Calculated properties

Crystal & Case & Theory & Remark & ¹⁷O quadrupole coupling constant (C_Q) [MHz] & Electric field gradient asymmetry parameter \\
\hline
underdense amorphous InGaZnO$_{4}$ of density 5.53 g/cm³ & O atom (bonded to 1 In and 3 Zn; 2.75 Å from the defect) at interstitial H (charge -1; as H on metal; nearest metals Zn at 1.6 Å, Zn at 1.7 Å, Zn at 2.9 Å, Zn at 3.1 Å and In at 3.3 Å) & DFT-r2SCAN & such values missed their lab check; a learned potential made the glass; usually not the lowest form at this charge & 3.60 & 0.20 \\